First-principles data

dissociative electron ionisation of an isolated GeH2I2 molecule into GeH2I⁺, atomic iodine and 2 outgoing electrons by r²SCAN-D4//ωB97X-D3(BJ) (remark: not checked against measurements) → thermochemical threshold energy at 0 K 10.45 eV
the gas-phase dissociative ionization e⁻ + SiCl2I2 → SiCl2I⁺ + I + 2 e⁻ by ωB97M-V//ωB97X-D3(BJ) (remark: not checked against measurements) → thermochemical threshold energy at 0 K 10.50 eV